Q: What does DFT (r2SCAN) give for Ta2P3 (P-6m2) (at the lattice parameters of Mo2P3)?
A: The lowest optical phonon at the zone centre (negative if imaginary) is 115.3 cm⁻¹.